Calculated properties

TiVSi2 (space group Immm), (100) surface, 6.8 Å film
functional: RPBE
vacuum work function: 3.9 eV